PBEsol predicts that InAlO3 (indium aluminum oxide) (R32, No. 155) (remark: doubtful) has a m_h* (harmonic average over directions) of 1.810 mₑ.
LDA gives Ba2ZrTiO6 (barium zirconium titanium oxide) (P4/mmm, No. 123) (remark: doubtful) a m_h* (harmonic average over directions) of 1.266 mₑ.